[ωB97M-V/SMD//B3LYP-D4 with no outer waters] aqueous [Zr(C3H4O3)(H2O)6]²⁺, square antiprismatic, singlet, ligand bound by 1 alcohol O and 1 carboxyl O; ligand, in any protonation state: L-lactate: intrinsic atomic orbital charge on Zr = 1.79 e, intrinsic atomic orbital charge on the L-lactate ligand = -1.02 e, mean intrinsic atomic orbital charge per water ligand = 0.21 e, intrinsic atomic orbital charge on the most positive H = 0.448 e